amorphous Ga-Zn oxide (Ga:Zn = 1:5), O atom (bonded to 2 Ga and 2 Zn; to 2 Ga and 1 Zn without the defect; 3.68 Å from the defect) at an O vacancy holding one H (charge -1; as H on metal; the missing O was bonded to 1 Ga and 3 Zn; nearest metals Ga at 1.6 Å, Zn at 1.8 Å, Zn at 2.1 Å, Zn at 2.7 Å and Ga at 3.2 Å) | LAK on r2SCAN geometries (remark: such values missed their lab check; a learned potential made the glass; metals trap two of the electrons, and in HSE06 such forms are almost never as stable as charge +1) | ¹⁷O NMR quadrupolar coupling parameter C_Q: -3.66 MHz
a-InGaZnO (In:Ga:Zn = 10:1:1), O atom (bonded to 3 In and 1 Zn; 2.83 Å from the defect) at an O vacancy holding one H (charge -1; as H on metal; the missing O was bonded to 4 In; nearest metals In at 2.0 Å, In at 2.5 Å, In at 2.5 Å, Ga at 2.7 Å and In at 3.2 Å) | HSE06 on r2SCAN geometries (remark: such values missed their lab check; a learned potential made the glass; it may ionize in a larger cell; metals trap two of the electrons, and in HSE06 such forms are almost never as stable as charge +1; includes a lasting rearrangement of the glass) | ¹⁷O NMR quadrupolar coupling parameter C_Q: 5.76 MHz
a-InGaZnO (In:Ga:Zn = 3:2:1), O atom (bonded to 2 In and 1 Ga at 1.84 to 2.16 Å), defect-free, melt-quenched sample 7 | r2SCAN with semicore states (remark: such values missed their lab check; a learned potential made the glass) | ¹⁷O NMR quadrupolar coupling parameter C_Q: 2.56 MHz
gallium zinc oxide (amorphous, 2 Ga per 1 Zn), O atom (bonded to 2 Ga and 1 Zn; 3.94 Å from the defect) at an O vacancy with one H 2.6 Å away (charge -1; as H on metal; the missing O was bonded to 3 Ga; the metals nearest to the vacant site are Ga at 1.4 Å, Ga at 1.6 Å, Ga at 2.2 Å, Ga at 3.4 Å and Zn at 3.4 Å) | LAK on r2SCAN geometries (remark: such values missed their lab check; a learned potential made the glass; metals trap two of the electrons; the sign means little, as η is near 1) | ¹⁷O NMR quadrupolar coupling parameter C_Q: -3.79 MHz
indium gallium oxide (amorphous, 1 In per 2 Ga), O atom (bonded to 3 Ga at 1.85 to 1.94 Å), defect-free, melt-quenched sample 7 | LAK on r2SCAN geometries (remark: such values missed their lab check; a learned potential made the glass) | ¹⁷O NMR quadrupolar coupling parameter C_Q: 5.83 MHz
indium zinc oxide (amorphous, 1 In per 3 Zn), O atom (bonded to 4 Zn; 2.99 Å from the defect) at an O vacancy (charge +2; the missing O was bonded to 1 In and 4 Zn; nearest metals Zn at 2.0 Å, Zn at 2.1 Å, Zn at 2.3 Å, In at 2.4 Å and Zn at 3.0 Å) | LAK on r2SCAN geometries (remark: such values missed their lab check; a learned potential made the glass; includes a lasting rearrangement of the glass; the sign means little, as η is near 1) | ¹⁷O NMR quadrupolar coupling parameter C_Q: -2.40 MHz
amorphous In2O3, O atom (bonded to 3 In; to 4 In without the defect; 2.77 Å from the defect) at interstitial H (charge -1; as a hydroxyl; nearest metals In at 2.5 Å, In at 2.7 Å, In at 2.8 Å, In at 2.9 Å and In at 2.9 Å) | LAK on r2SCAN geometries (remark: such values missed their lab check; a learned potential made the glass; it may ionize in a larger cell; metals trap two of the electrons, and in HSE06 such forms are almost never as stable as charge +1; includes a lasting rearrangement of the glass) | ¹⁷O NMR quadrupolar coupling parameter C_Q: 4.77 MHz
a-InGaZnO (In:Ga:Zn = 1:2:1), O atom (bonded to 2 In and 2 Ga; 3.47 Å from the defect) at an O vacancy with one H 3.9 Å away (charge -1; as H on metal; the missing O was bonded to 1 In, 2 Ga and 1 Zn; the metals nearest to the vacant site are Ga at 1.8 Å, In at 2.0 Å, In at 2.2 Å, Zn at 2.5 Å and In at 3.2 Å) | LAK on r2SCAN geometries (remark: such values missed their lab check; a learned potential made the glass; the structure isn't a minimum in HSE06; metals trap two of the electrons, and in HSE06 such forms are almost never as stable as charge +1; the sign means little, as η is near 1) | ¹⁷O NMR quadrupolar coupling parameter C_Q: 2.72 MHz
indium zinc oxide (amorphous, 5 In per 1 Zn), O atom (bonded to 2 In and 2 Zn at 2.03 to 2.25 Å) (the higher in coupling of 2 such), defect-free, melt-quenched sample 5 | LAK on r2SCAN geometries (remark: such values missed their lab check; a learned potential made the glass) | ¹⁷O NMR quadrupolar coupling parameter C_Q: 3.15 MHz
amorphous InGaZnO4 of low density (4.75 g/cm³), O atom (neighbours Ga at 1.80 Å (which has 4 O), Ga at 1.86 Å (4 O), Ga at 2.27 Å (4 O); 2.59 Å from the defect) at an O vacancy (charge 0; the missing O was bonded to 2 In and 1 Ga; nearest metals Ga at 1.4 Å, In at 2.0 Å, In at 2.0 Å, Ga at 3.1 Å and Zn at 3.1 Å) | DFT (r2SCAN) (remark: such values missed their lab check; a learned potential made the glass) | ¹⁷O NMR quadrupolar coupling parameter C_Q: 5.64 MHz | asymmetry parameter η of the electric field gradient tensor: 0.43
a-InGaZnO (In:Ga:Zn = 3:1:1), O atom (bonded to 2 In and 2 Zn; 3.28 Å from the defect) at interstitial H (charge -1; as a hydroxyl; nearest metals Ga at 2.5 Å, In at 2.6 Å, In at 2.7 Å, Zn at 2.8 Å and In at 2.8 Å) | HSE06 on r2SCAN geometries (remark: such values missed their lab check; a learned potential made the glass; it may ionize in a larger cell; metals trap two of the electrons, and in HSE06 such forms are almost never as stable as charge +1) | ¹⁷O NMR quadrupolar coupling parameter C_Q: 2.68 MHz
indium zinc oxide (amorphous, 2 In per 1 Zn), O atom (bonded to 4 In; 3.39 Å from the defect) at an O vacancy (charge +2; the missing O was bonded to 3 In and 1 Zn; nearest metals In at 2.0 Å, Zn at 2.4 Å, In at 2.5 Å, In at 2.6 Å and Zn at 3.2 Å) | LAK on r2SCAN geometries (remark: such values missed their lab check; a learned potential made the glass; the sign means little, as η is near 1) | ¹⁷O NMR quadrupolar coupling parameter C_Q: 1.68 MHz
indium zinc oxide (amorphous, 1 In per 2 Zn), O atom (bonded to 3 In and 1 Zn; 3.67 Å from the defect) at an O vacancy (charge 0; the missing O was bonded to 2 In and 2 Zn; nearest metals In at 1.7 Å, Zn at 2.1 Å, Zn at 2.4 Å, In at 2.6 Å and Zn at 3.2 Å) | HSE06 on r2SCAN geometries (remark: such values missed their lab check; a learned potential made the glass; it may ionize in a larger cell) | ¹⁷O NMR quadrupolar coupling parameter C_Q: -2.93 MHz
a-InGaZnO (In:Ga:Zn = 2:3:1), O atom (bonded to 1 Ga and 2 Zn at 1.79 to 2.01 Å), defect-free, melt-quenched sample 8 | LAK on r2SCAN geometries (remark: such values missed their lab check; a learned potential made the glass) | ¹⁷O NMR quadrupolar coupling parameter C_Q: 4.63 MHz
indium gallium oxide (amorphous, 1 In per 1 Ga), O atom (bonded to 2 In and 1 Ga at 1.83 to 2.22 Å), defect-free, melt-quenched sample 5 | LAK on r2SCAN geometries (remark: such values missed their lab check; a learned potential made the glass) | ¹⁷O NMR quadrupolar coupling parameter C_Q: 5.08 MHz
a-InGaZnO (In:Ga:Zn = 1:1:4), O atom (bonded to 2 In and 2 Zn; 2.75 Å from the defect) at an O vacancy (charge 0; the missing O was bonded to 1 In and 2 Zn; nearest metals Zn at 1.6 Å, Zn at 1.7 Å, In at 1.8 Å, Zn at 2.8 Å and In at 3.0 Å) | LAK on r2SCAN geometries (remark: such values missed their lab check; a learned potential made the glass) | ¹⁷O NMR quadrupolar coupling parameter C_Q: 2.74 MHz
a-Ga2O3, O atom (bonded to 3 Ga at 1.86 to 2.09 Å), defect-free, melt-quenched sample 5 | r2SCAN with semicore states (remark: such values missed their lab check; a learned potential made the glass; the sign means little, as η is near 1) | ¹⁷O NMR quadrupolar coupling parameter C_Q: -4.42 MHz
indium gallium oxide (amorphous, 2 In per 1 Ga), O atom (bonded to 4 In; 3.99 Å from the defect) at an O vacancy holding one H (charge -1; as H on metal; the missing O was bonded to 2 In and 1 Ga; nearest metals Ga at 1.9 Å, In at 2.1 Å, In at 2.3 Å, In at 3.2 Å and Ga at 3.3 Å) | LAK on r2SCAN geometries (remark: such values missed their lab check; a learned potential made the glass; metals trap two of the electrons, and in HSE06 such forms are almost never as stable as charge +1) | ¹⁷O NMR quadrupolar coupling parameter C_Q: 2.71 MHz
a-InGaZnO (In:Ga:Zn = 1:1:2), O atom (bonded to 2 In and 1 Zn; 2.88 Å from the defect) at two interstitial H from a split H2 (charge 0; as one H on metal and a hydroxyl; the metals nearest to either H are Zn at 1.6 Å, Zn at 2.5 Å, In at 2.6 Å, In at 2.6 Å and In at 2.8 Å) | DFT (r2SCAN) (remark: such values missed their lab check; a learned potential made the glass) | ¹⁷O NMR quadrupolar coupling parameter C_Q: 6.17 MHz | asymmetry parameter η of the electric field gradient tensor: 0.25
amorphous In-Ga oxide (In:Ga = 3:1), O atom (bonded to 2 In and 1 Ga; 3.73 Å from the defect) at an O vacancy (charge 0; the missing O was bonded to 4 In; nearest metals In at 1.8 Å, In at 2.0 Å, In at 2.4 Å, In at 2.6 Å and In at 3.3 Å) | LAK on r2SCAN geometries (remark: such values missed their lab check; a learned potential made the glass; it may ionize in a larger cell) | ¹⁷O NMR quadrupolar coupling parameter C_Q: 4.91 MHz
indium zinc oxide (amorphous, 1 In per 1 Zn), O atom (bonded to 4 In and 1 Zn; to 3 In and 1 Zn without the defect; 3.89 Å from the defect) at an O vacancy with one H 2.2 Å away (charge -1; as H on metal; the missing O was bonded to 2 In and 1 Zn; the metals nearest to the vacant site are In at 1.6 Å, In at 1.8 Å, Zn at 2.3 Å, In at 3.2 Å and In at 3.3 Å) | DFT (r2SCAN) (remark: such values missed their lab check; a learned potential made the glass; the structure isn't a minimum in HSE06; it may ionize in a larger cell; metals trap two of the electrons, and in HSE06 such forms are almost never as stable as charge +1; the sign means little, as η is near 1) | ¹⁷O NMR quadrupolar coupling parameter C_Q: -1.41 MHz | asymmetry parameter η of the electric field gradient tensor: 0.94
indium gallium oxide (amorphous, 1 In per 5 Ga), O atom (bonded to 1 In and 2 Ga; 3.28 Å from the defect) at an O vacancy (charge +2; the missing O was bonded to 3 Ga; nearest metals Ga at 1.4 Å, Ga at 2.2 Å, Ga at 2.4 Å, Ga at 3.4 Å and Ga at 3.5 Å) | LAK on r2SCAN geometries (remark: such values missed their lab check; a learned potential made the glass; the structure isn't a minimum in HSE06; includes a lasting rearrangement of the glass) | ¹⁷O NMR quadrupolar coupling parameter C_Q: 5.48 MHz
gallium zinc oxide (amorphous, 1 Ga per 1 Zn), O atom (bonded to 2 Ga and 1 Zn; 3.03 Å from the defect) at an O vacancy with one H 2.5 Å away (charge -1; as H on metal; the missing O was bonded to 1 Ga and 2 Zn; the metals nearest to the vacant site are Ga at 1.6 Å, Zn at 1.7 Å, Zn at 2.2 Å, Ga at 2.9 Å and Ga at 3.3 Å) | HSE06 on r2SCAN geometries (remark: such values missed their lab check; a learned potential made the glass; metals trap two of the electrons) | ¹⁷O NMR quadrupolar coupling parameter C_Q: 5.44 MHz
gallium zinc oxide (amorphous, 5 Ga per 1 Zn), O atom (bonded to 3 Ga; 3.56 Å from the defect) at interstitial H (charge +1; as a hydroxyl; nearest metals Ga at 2.4 Å, Ga at 2.5 Å, Ga at 2.9 Å, Ga at 3.1 Å and Zn at 3.3 Å) | HSE06 on r2SCAN geometries (remark: such values missed their lab check; a learned potential made the glass) | ¹⁷O NMR quadrupolar coupling parameter C_Q: 5.42 MHz
a-InGaZnO (In:Ga:Zn = 5:1:6), O atom (bonded to 4 In at 2.13 to 2.38 Å), defect-free, melt-quenched sample 6 | r2SCAN with semicore states (remark: such values missed their lab check; a learned potential made the glass) | ¹⁷O NMR quadrupolar coupling parameter C_Q: -2.36 MHz
a-InGaZnO (In:Ga:Zn = 1:4:1), O atom (of a hydroxyl; neighbours Ga at 1.90 Å (which has 4 O), Ga at 2.05 Å (5 O); H at 0.984 Å; 0.98 Å from the defect) at interstitial H (charge +1; as a hydroxyl; nearest metals Ga at 2.4 Å, Ga at 2.4 Å, Ga at 2.8 Å, Zn at 3.0 Å and Ga at 3.1 Å) | DFT (r2SCAN) (remark: such values missed their lab check; a learned potential made the glass) | ¹⁷O NMR quadrupolar coupling parameter C_Q: -5.56 MHz | asymmetry parameter η of the electric field gradient tensor: 0.72
amorphous In-Ga-Zn oxide (In:Ga:Zn = 2:1:3), O atom (bonded to 2 In, 1 Ga and 1 Zn; to 1 In, 1 Ga and 1 Zn without the defect; 2.48 Å from the defect) at interstitial H (charge -1; as H on metal; nearest metals In at 1.8 Å, Zn at 2.4 Å, Zn at 2.5 Å, In at 2.8 Å and Zn at 3.0 Å) | HSE06 on r2SCAN geometries (remark: such values missed their lab check; a learned potential made the glass; usually not the lowest form at this charge) | ¹⁷O NMR quadrupolar coupling parameter C_Q: -5.20 MHz